Calculated properties

[r2SCAN] LuTiO3 (#62): mass per unit volume = 8.06 g/cm^3, energy above the convex hull of competing phases = 26 meV per atom, cohesive energy = 7.00 eV/atom
[r2SCAN+D4] NbI3 (#59): mass per unit volume = 5.29 g/cm^3, energy above the convex hull of competing phases = 12 meV per atom, total density of states (TDOS) at EF = 0.00 per eV per atom
[r2SCAN] Dy2S3 (#155): mass per unit volume = 5.23 g/cm^3; vs expt.: Dy2S3 (phase not stated): density 6.54 g/cm³
[r2SCAN] LuPS (#129): mass per unit volume = 7.22 g/cm^3, energy above the convex hull of competing phases = 32 meV per atom, cohesive energy = 5.22 eV/atom, total density of states (TDOS) at EF = 0.08 per eV per atom
[r2SCAN+rVV10] Al3RhO6 (#155): mass per unit volume = 5.18 g/cm^3, cohesive energy = 6.13 eV/atom
[r2SCAN+U] Mn(BF4)F (#15): mass per unit volume = 2.72 g/cm^3
[r2SCAN+rVV10] LiGa2BrCl6 (#9): mass per unit volume = 2.80 g/cm^3, energy above the convex hull of competing phases = 4 meV per atom, cohesive energy = 3.18 eV/atom
[r2SCAN+rVV10] LiInSi2Se6 (#9): mass per unit volume = 4.12 g/cm^3, energy above the convex hull of competing phases = 18 meV per atom, cohesive energy = 3.71 eV/atom
[r2SCAN+rVV10] Na2Ca3Sb4 (#2): mass per unit volume = 4.07 g/cm^3, energy above the convex hull of competing phases = 9 meV per atom, cohesive energy = 3.13 eV/atom
[r2SCAN] KCuAsO4 (#82): mass per unit volume = 3.82 g/cm^3, energy above the convex hull of competing phases = 11 meV per atom, cohesive energy = 4.12 eV/atom
[r2SCAN+D4] C2N2SeS2 (#62): mass per unit volume = 2.39 g/cm^3, energy above the convex hull of competing phases = 436 meV per atom
[r2SCAN] NaCl-type LaS: mass per unit volume = 5.56 g/cm^3, cohesive energy = 5.88 eV/atom, total density of states (TDOS) at EF = 0.586 per eV per atom; vs expt.: density 5.75 g/cm³ (293 K), cohesive energy 281 kcal/mol (298 K)
[r2SCAN+D4] C5H4O2S2 (#2): mass per unit volume = 1.69 g/cm^3, energy above the convex hull of competing phases = 222 meV per atom
[PBE] KMg4Bi3 (#63): mass per unit volume = 4.85 g/cm^3, energy above the convex hull of competing phases = -19 meV per atom, cohesive energy = 2.15 eV/atom
[r2SCAN+rVV10] CsCaAu3Bi2 (#164): mass per unit volume = 7.61 g/cm^3, cohesive energy = 3.09 eV/atom
[r2SCAN] Na3VO4 (I-42m), no spin: mass per unit volume = 2.79 g/cm^3, cohesive energy = 4.70 eV/atom; vs expt.: Na3VO4 (cubic): density 2.722 g/cm³